Simulation summary

r2SCAN+rVV10 run on CuGa2Te4 [I-42m] finished: average volume per atom = 28.7 Å^3/atom
DFT (r2SCAN) run on Mn2 P2 Ra1 [I4/mmm] finished: calculated energy gap = 0.63 eV
DFT (r2SCAN) run on Zr3GaN [Cmcm] finished: equilibrium crystal shape (ECS) elongation = 1.05, flatness of the minimum-surface-energy crystal shape = 1.02, percentage of total facet area from the dominant form in the equilibrium morphology = 35 %, Wulff-shape surface energy Σγ_hkl A_hkl/ΣA_hkl = 1.962 J m⁻², ΔE_f (5 nm particle) = -0.920 eV atom⁻¹, Wulff shape sphericity Ψ = 0.94
the study of doping limits (r2SCAN, against HSE06's band edges) run on Hf1 O4 Zn2 [C2/m] finished: n-type doping limit (E_CBM − E_F) = 0.37 eV, p-type pinning level E_pin − E_VBM = 1.40 eV
r2SCAN+U run on chromium monouranate [Pbcn] finished: net magnetization = 0.67 Bohr magnetons per atom
QSGW run on Zn2TeO5 [C2/c] finished: calculated energy gap = 5.14 eV
DFT (r2SCAN) run on Ba1 Rh2 Si9 [C2/c] finished: shear modulus of elasticity = 79 GPa, elastic modulus = 194 GPa
DFT (r2SCAN) run on O6 Sc3 Y1 [Ibca] finished: formation energy from the elements = -3.83 eV atom⁻¹
r2SCAN+rVV10 run on (100) Ag2 Cd1 Se2 Si1 Te2 surface [C2] finished: E_vac − E_VBM (semilocal DFT) = 5.18 eV, χ (semilocal DFT) = 4.08 eV
DFT (r2SCAN) run on Hf3AuN [Pm-3m] finished: density = 14.74 g/cm^3, E_compound − E_competing phases = 116 meV/atom, cohesive energy (E_coh) = 6.52 eV atom⁻¹, Fermi-level density of states = 0.47 per eV per atom
DFT (r2SCAN) run on Ga3 Ir1 Ti2 [P63/mmc], spin polarisation off finished: formation energy from the elements = -0.57 eV atom⁻¹
DFT (r2SCAN) run on (10-11) Mn3 Pd5 Sn2 surface [R-3m] finished: work function = 3.98 eV
r2SCAN+rVV10 run on (201) Cs1 Ga1 P1 surface [C2/m] finished: work function = 1.96 eV
DFT (r2SCAN) run on O32 Ta1 Zr15 [I222] finished: bulk elastic modulus = 183 GPa
r2SCAN+rVV10 run on Cu1 Ge1 In1 S4 [I-4] finished: minimum site-exchange energy of two unlike atoms = 0.70 eV
DFT (r2SCAN) run on (001) La2 O9 W2 surface [P-1] finished: specific surface energy = 0.62 J m⁻²
DFT (r2SCAN) run on KPrO2 [R-3m] finished: density = 4.84 g/cm^3, E_compound − E_competing phases = -118 meV/atom
r2SCAN+rVV10 run on zinc-blende AlAs [F-43m] finished: bulk elastic modulus = 77 GPa [experiment: bulk modulus = 77 GPa (zincblende)]
the study of doping limits (r2SCAN, against HSE06's band edges) run on Ag2 Ge1 Te4 Tl2 [Ibam] finished: n-type doping limit (E_CBM − E_F) = -0.43 eV
hybrid DFT (HSE06) run on Cd1 Cu2 S4 Si1 [I-42m] finished: formation energy from the elements = -0.66 eV atom⁻¹
r2SCAN+rVV10 run on YRh3 [P63/mmc], (11-24) surface finished: specific surface energy = 2.27 J m⁻²
DFT (r2SCAN) run on Ga3 Nd1 [P63/mmc] (remark: 4f moments left out) finished: net magnetization = 0.00 Bohr magnetons per atom
DFT (r2SCAN) run on (201) pyrite-type CdS2 surface finished: specific surface energy = 0.48 J m⁻²
r2SCAN+rVV10 run on (121) perovskite lanthanum rhodium oxide surface finished: specific surface energy = 1.78 J m⁻²
DFT (r2SCAN) run on Gd2Mo3O12 [Pba2], (111) surface finished: specific surface energy = 0.54 J m⁻²
DFT (r2SCAN) run on In1 O4 Pd2 [I41/a], neutral vacancy on the O sublattice (V_O), O-rich finished: formation energy E_f = 2.29 eV
DFT (r2SCAN) run on La3Tl [Pm-3m] (remark: the magnetic order is undecided) finished: maximum on-site magnetic moment = 0.23 Bohr magnetons, spontaneous magnetization = 0.09 T, magnitude of the spin polarisation P at the Fermi energy = 17 %, energetic preference for ferromagnetism over the lowest-lying alternative ordering = 3.4 meV per magnetic atom
hybrid DFT (HSE06) run on zircon-type lutetium orthoarsenate finished: calculated E_g^dir = 5.98 eV, bandgap calculated with spin–orbit coupling (SOC) = 5.98 eV
DFT (r2SCAN) run on (211) N1 Re2 Zr4 surface [Fd-3m] finished: specific surface energy = 2.31 J m⁻²
DFT (r2SCAN) run on Cr2MnFeAl2 [P4mm] finished: average volume per atom = 13.7 Å^3/atom
DFT (r2SCAN) run on (111) Ga3 Ru1 surface [P42/mnm] finished: ΔE_ads(H2O) at the r²SCAN level = -0.58 eV, ΔE_ads(NH3) at the r²SCAN level = -1.00 eV, adsorption energy of H2O relative to that of NH3 at the r²SCAN level = 0.422 eV
HSE06, as a correction to r2SCAN+rVV10 run on (10-10) Mo1 O6 Sc2 surface [P321] finished: ionization energy I from DFT-HSE06 = 9.20 eV, electron affinity χ calculated with HSE06 = 5.52 eV